compound, space group, system, method, remark, result
ordered MgS₀.₂₅Se₀.₇₅, No. 221, uniaxial [110] strain of +1.6%, PET-OMAD-S (machine-learned potential), -, average lattice thermal conductivity at room temperature 7.591 W m⁻¹ K⁻¹; average lattice thermal conductivity of the isotopically pure crystal at room temperature 7.707 W m⁻¹ K⁻¹
ordered Cs₀.₅Rb₁.₅Se, No. 115, -, GGA-PBEsol, without LO-TO splitting, highest-frequency Γ mode without LO–TO splitting 107 cm-1
InB4NSb4, R3m, -, GGA-PBEsol, -, V/N 18 Å^3/atom
Mg₂Zn₅Te₇, No. 160, -, HSE, -, theoretical band gap E_g 2.3 eV
Rh2Co3Ni, C2/m, -, DFT-LDA, -, total magnetic moment per atom 1.0 μB per atom
AuPdSb, No. 198, -, GGA-PBEsol, doubtful, N(E) within ~0.4 eV of E_F 0.418 states/eV per atom
KSbO₂, No. 15, -, GGA-PBEsol, without LO-TO splitting, highest-frequency Γ mode without LO–TO splitting 585 cm-1
CsInS₂, No. 119, -, DD-r2SCANH, -, theoretical direct band gap 3.458 eV